First-principles data

amorphous In-Ga-Zn oxide (In:Ga:Zn = 5:1:3), H atom (neighbours In at 1.84 Å (which has 4 O), In at 1.94 Å (5 O); nearest O at 2.70 and 2.71 Å; H at 2.29 Å) at an O vacancy holding two H (charge 0; as two H on metals; the missing O was bonded to 2 In and 2 Zn; nearest metals In at 2.1 Å, Zn at 2.3 Å, In at 2.4 Å, Zn at 2.6 Å and Zn at 3.7 Å) by r2SCAN meta-GGA (remark: such values missed their lab check, which had only other elements; a learned potential made the glass) => quadrupole coupling C_Q of ²H 0.063 MHz, field-gradient asymmetry η 0.16
a-In–Ga–Zn–O with cation ratio In:Ga:Zn = 1:2:1, H atom (neighbours Zn at 1.60 Å (which has 3 O), Zn at 1.73 Å (3 O); nearest O at 2.74 and 2.92 Å) at an O vacancy holding one H (charge -1; as H on metal; the missing O was bonded to 1 In and 2 Zn; nearest metals Zn at 1.7 Å, Zn at 1.9 Å, In at 2.3 Å, Ga at 3.3 Å and Ga at 3.7 Å) by HSE06 on r2SCAN geometries (remark: such values missed their lab check, which had only other elements; a learned potential made the glass; metals trap two of the electrons, and in HSE06 such forms are almost never as stable as charge +1) => quadrupole coupling C_Q of ²H 0.065 MHz, field-gradient asymmetry η 0.53